DFT results

At the r2SCAN with independent particles and HSE06's gap, where absorption reaches 1 per μm level, YCuMgS3 [Cmcm] (remark: by direct transitions alone, 0.59 eV above the indirect gap) shows an absorption onset (α = 1 μm⁻¹) of 2.68 eV.

According to time-dependent LDA, cubic Ta₆IrSi [Pm3̄, #200] has a main peak position of the TDDFT energy-loss function of 22.6 eV.

At the r2SCAN meta-GGA level, monoclinic LiBeF₃ [C2/c, #15] shows an optical dielectric constant of 1.95.

According to HSE06 hybrid DFT, Ba2Sn [Pnma] has a computed smallest direct gap of 0.37 eV.

According to HSE06 hybrid DFT, monoclinic K₂(ClF₄)(HF₂) [C2/m, #12] has a magnetic moment per atom of 0.0 μ_B/atom.

According to r2SCAN, from the optical spectrum, orthorhombic CaNiSi₂ [Cmcm, #63] has a plasma frequency of the conduction electrons of 5.04 eV.

According to r2SCAN meta-GGA, tetragonal BaMg(O₂)₂ [I4₁/amd, #141] has a computed band gap of 2.4 eV.

According to DFT (PBEsol), cubic MgPd₃H [Pm3̄m, #221] has a full-QHA α_V/3 at room temperature (PBEsol) of 18.1 ppm/K and a fraction of the positive thermal expansion canceled by negative-Grüneisen modes at room temperature (PBEsol) of 0.0 %.

At the G0W0 from r2SCAN (with r2SCAN's spin-orbit coupling added) level, triclinic LiSb₃O₄Br₂ [P1, #1] shows a minimum vertical band gap from one-shot GW with spin-orbit coupling of 4.17 eV and a computed E_g,dir − E_g (G0W0+SOC) of 0.33 eV.

According to r2SCAN meta-GGA, tetragonal Mg₃In [I4/mmm, #139] has a solar absorptivity of a planar surface of 14 %, a −ε_1/ε_2 at 300 nm of 4.14, a R(300 nm) of 86 %, a light transmittance τ_v of a layer of thickness 10 nm under daylight illumination of 19 % and a reflectance difference between polarizations at 300 nm of 4 points.

At the rev-vdW-DF2 level, monoclinic NaSbS2 [C2/c] shows a magnetic moment per atom of 0.0 μ_B/atom.

According to r2SCAN meta-GGA, ZrIBr [Pnma] has a conduction-band effective mass of 1.06 m_0.

According to r2SCAN meta-GGA, tetragonal Li₂BaBi₂ [P4/nmm, #129] (wavelength: 633, thickness: 10) has a b* of -19, a chroma of 21, a solar absorptivity of a planar surface of 49 %, a VLT of a 10 nm film of 71 % and a hyperbolic bandwidth of 1.19 eV.

According to r2SCAN meta-GGA, orthorhombic LiCaAs [Pnma, #62] has a formation energy of -1.2 eV atom⁻¹.

At the r2SCAN meta-GGA level, orthorhombic BiAuTe [Pca2₁, #29] shows a theoretical density of 9.74 g cm⁻³, an energy relative to the most stable decomposition products of 56 meV atom⁻¹ and an E_coh per atom of 2.76 eV atom⁻¹.

At the r2SCAN meta-GGA level, cubic Mg₂RuZn [Fm3̄m, #225] shows a magnetic moment per atom of 0.0 μ_B/atom.